Computed values

Task: estimate the PBEsol result for MgO (Fm-3m) (+1.6% biaxial strain in the (111) plane, other dimensions held).
Answer: energy relative to the unstrained cell 5.956 meV/atom and mean in-plane stress, positive in tension 6.146 GPa

Q: What does PBE give for AlInGa4As6 (Cm) (+3.6% biaxial strain in the (001) plane)?
A: The energy relative to the unstrained cell is 24.89 meV/atom and the mean in-plane stress, positive in tension is 4.121 GPa.

Task: estimate the PBEsol result for tetragonal ZnPbO₂ (P4/nmm, tetragonal) (+1% isotropic strain within the (001) plane).
Answer: energy relative to the unstrained cell 2.079 meV/atom and mean in-plane stress, positive in tension 2.007 GPa

Q: What does GFN1-xTB (tight binding) give for trigonal ZrSSe (P3m1, trigonal) (+2.4% axial strain in the [112̄0] direction) (remark: doubtful: it relaxed to a cell whose proportions differ from the given one's by over 8%)?
A: The energy relative to the unstrained cell is 2.711 meV/atom and the uniaxial stress, positive in tension is 1.558 GPa.